Calculated properties

formula & system & theory & result \\
\hline
intermediate in the aqueous cleavage of the Si-Si bond of SiH(OH)-Si on an edge of a ten-atom cage cut from silicon and capped with H, as on a (100) face (a cluster model of silicon) by acid hydrolysis with H3O⁺ & 3 further explicit waters, etchant at 1 mol/L, direct path with no adduct; at this point: with the bond broken and a new group on the center & ωB97M-V/SMD//B3LYP-D4 & partial charge on the central Si from IAO population analysis 1.24 e; IAO charge q(Si) of the leaving atom -0.38 e \\
second intermediate in the aqueous cleavage of the Si-Ge bond of SiH(OH)$_2$-GeH$_3$ (a cluster model of SiGe) by water (helped by NH$_3$) & 3 further explicit waters, etchant at 1 mol/L, associative path; at this point: with the bond broken and a new group on the center & ωB97M-V/SMD//B3LYP-D4 & partial charge on the central Si from IAO population analysis 1.67 e; IAO charge q(Ge) of the leaving atom -0.36 e \\